{"formula": "am-InGaZnO₄", "case": "O atom (bonded to 1 In, 1 Ga and 1 Zn; 3.55 Å from the defect) at interstitial H (charge -1; as a hydroxyl; nearest metals Zn at 2.2 Å, Ga at 2.4 Å, Ga at 2.6 Å, In at 2.7 Å and Ga at 3.1 Å)", "xc": "LAK on r²SCAN geometries", "remark": "such values missed their lab check; a learned potential made the glass; the structure isn't a minimum in HSE06; metals trap two of the electrons, and in HSE06 such forms are almost never as stable as charge +1; includes a lasting rearrangement of the glass", "quadrupole coupling C_Q of ¹⁷O [MHz]": 5.63}